DFT results

GGA-PBEsol gives monoclinic Na2HOCl (space group P21/m) (remark: doubtful) a hole effective mass (harmonic mean over directions) of 2.054 m0. r²SCAN+rVV10 gives monoclinic PNO2F6 (space group C2/m) (P = 2 GPa) a theoretical minimum direct band gap of 4.379 eV.